Computed values

At the PET-OMat-S (machine-learned potential) level, Hf2MoSi2 in P4/mbm, No. 127 shows a single-crystal elastic constant C44 of 129.6 GPa, a highest phonon frequency at q = 0 for the cell used in the calculation of 453.8 cm⁻¹, a Poisson's ratio (Hill) of 0.228, a longitudinal sound speed in the polycrystalline material of 5.606 km/s, an aggregate shear-wave velocity VS of 3.328 km/s and a Debye temperature from elastic wave velocities of 428.9 K.
At the PBEsol level, CdInSbSe in R3m, No. 160 shows a single-crystal elastic constant C44 of 15.49 GPa, a Poisson's ratio (Hill) of 0.326, a longitudinal sound speed in the polycrystalline material of 3.501 km/s, an aggregate shear-wave velocity VS of 1.779 km/s and a Debye temperature from elastic wave velocities of 188.0 K.
At the MACE-MPA-0 (machine-learned potential) level, BaSr2Fe2SnO9 in P-3m1 shows a single-crystal elastic constant C44 of 64.41 GPa, a highest phonon frequency at q = 0 for the cell used in the calculation of 639.9 cm⁻¹, a Poisson's ratio (Hill) of 0.272, a longitudinal sound speed in the polycrystalline material of 6.123 km/s, an aggregate shear-wave velocity VS of 3.427 km/s and a Debye temperature from elastic wave velocities of 482.8 K.
At the PET-OMat-S (machine-learned potential) level, Ti2WGe2 in P4/mbm, No. 127 shows a single-crystal elastic constant C44 of 105.6 GPa, a Poisson's ratio (Hill) of 0.264, a longitudinal sound speed in the polycrystalline material of 5.660 km/s, an aggregate shear-wave velocity VS of 3.206 km/s and a Debye temperature from elastic wave velocities of 423.7 K.
At the MACE-MPA-0 (machine-learned potential) level, rosiaite-type lead metaantimonate shows a single-crystal elastic constant C44 of 34.21 GPa, a Poisson's ratio (Hill) of 0.289, a longitudinal sound speed in the polycrystalline material of 4.698 km/s, an aggregate shear-wave velocity VS of 2.561 km/s and a Debye temperature from elastic wave velocities of 342.6 K.
According to PET-OMat-S (machine-learned potential), Ga3Al4N7 in R-3m, No. 166 has a single-crystal elastic constant C44 of 134.3 GPa and a Poisson's ratio (Hill) of 0.211.
At the PET-OMAD-S+D3(BJ) (machine-learned potential) level, Mg3V2O8 in R-3m shows a single-crystal elastic constant C44 of 75.99 GPa, a Poisson's ratio (Hill) of 0.257, a longitudinal sound speed in the polycrystalline material of 7.861 km/s, an aggregate shear-wave velocity VS of 4.499 km/s and a Debye temperature from elastic wave velocities of 675.4 K.
At the PET-OMat-S (machine-learned potential) level, Sc3Zr in P4/mmm, No. 123 shows a single-crystal elastic constant C44 of 31.64 GPa, a Poisson's ratio (Hill) of 0.325, a longitudinal sound speed in the polycrystalline material of 4.729 km/s, an aggregate shear-wave velocity VS of 2.408 km/s and a Debye temperature from elastic wave velocities of 278.0 K.
At the PBEsol level, WRuGe2 in Fm-3m, No. 225 shows a single-crystal elastic constant C44 of 32.13 GPa, a Poisson's ratio (Hill) of 0.402, a longitudinal sound speed in the polycrystalline material of 4.790 km/s, an aggregate shear-wave velocity VS of 1.939 km/s and a Debye temperature from elastic wave velocities of 269.6 K.
According to PET-OMAD-S (machine-learned potential), CsYCdBr6 in P312, No. 149 has a single-crystal elastic constant C44 of 4.79 GPa, a Poisson's ratio (Hill) of 0.347, a longitudinal sound speed in the polycrystalline material of 2.278 km/s, an aggregate shear-wave velocity VS of 1.103 km/s and a Debye temperature from elastic wave velocities of 108.5 K.
At the SevenNet-l3i5 (machine-learned potential) level, LaNiRuGe2 in I-4m2, No. 119 shows a single-crystal elastic constant C44 of 38.02 GPa, a Poisson's ratio (Hill) of 0.359, a longitudinal sound speed in the polycrystalline material of 4.319 km/s, an aggregate shear-wave velocity VS of 2.026 km/s and a Debye temperature from elastic wave velocities of 257.0 K.
According to PET-OMat-S (machine-learned potential), Au4Cu3 in I4/mmm, No. 139 has a single-crystal elastic constant C44 of 49.18 GPa, a Poisson's ratio (Hill) of 0.426, a longitudinal sound speed in the polycrystalline material of 3.283 km/s, an aggregate shear-wave velocity VS of 1.180 km/s and a Debye temperature from elastic wave velocities of 160.6 K.
At the PET-MAD-S 1.6 (machine-learned potential) level, scheelite-type yttrium arsenate shows a single-crystal elastic constant C44 of 72.91 GPa, a highest phonon frequency at q = 0 for the cell used in the calculation of 810.7 cm⁻¹, a Poisson's ratio (Hill) of 0.284, a longitudinal sound speed in the polycrystalline material of 6.906 km/s, an aggregate shear-wave velocity VS of 3.792 km/s and a Debye temperature from elastic wave velocities of 554.8 K.
According to MACE-MPA-0 (machine-learned potential), Ti3Nb3GeSi2 in P-62m has a single-crystal elastic constant C44 of 138.9 GPa, a Poisson's ratio (Hill) of 0.250, a longitudinal sound speed in the polycrystalline material of 7.073 km/s, an aggregate shear-wave velocity VS of 4.085 km/s and a Debye temperature from elastic wave velocities of 537.6 K.
According to MACE-MPA-0 (machine-learned potential), Ta8Co3NiAl12 in R-3m, No. 166 has a single-crystal elastic constant C44 of 104.4 GPa, a highest phonon frequency at q = 0 for the cell used in the calculation of 461.7 cm⁻¹, a mixing enthalpy with respect to R-3m Ta2NiAl3 and R-3m Ta2CoAl3 of 0.694 meV per atom, a Poisson's ratio (Hill) of 0.258, a longitudinal sound speed in the polycrystalline material of 5.855 km/s and an aggregate shear-wave velocity VS of 3.343 km/s.
At the PET-MAD-S 1.6 (machine-learned potential) level, Mg2Zr2Ti in I4/mmm shows a single-crystal elastic constant C44 of 47.58 GPa, a Poisson's ratio (Hill) of 0.359, a longitudinal sound speed in the polycrystalline material of 4.537 km/s, an aggregate shear-wave velocity VS of 2.127 km/s and a Debye temperature from elastic wave velocities of 255.4 K.